First-principles data

bixbyite In2O3, S_O defect, overall spin moment 1 μB when the defect charge is +1, 0 μB when it is 0 | HSE06 + one-dimensional multiphonon theory (remark: one charge is never the lowest (negative U); other routes probably dominate; such values missed their lab check badly, and real capture can be far faster) | direct nonradiative multiphonon electron capture cross section at room temperature, initial charge state +1: 6.9e-15 cm² | direct nonradiative multiphonon electron capture cross section at T = 150 K, initial charge state +1: 1.4e-14 cm² | direct nonradiative multiphonon electron capture cross section at T = 450 K, initial charge state +1: 4.4e-15 cm² | direct multiphonon electron capture coefficient at room temperature for the defect in charge state +1: 1.7e-07 cm³/s | thermal activation energy of σn near 300 K, electron capture at q = +1: -0.03 eV
ionization of [Sb(H3SiO4)(OH)2(H2O)] in water to its conjugate base [Sb(H2SiO4)(OH)2(H2O)]⁻ and H⁺, ligand, in any protonation state: silicate | r2SCAN-D4/SMD//B3LYP-D4 with 12 explicit outer waters (remark: the same calculation in ωB97M-V/SMD missed its lab check; the method's mean absolute error on like measurements is 2.6 log units) | acid dissociation constant (pKa) at 25 °C: 5.5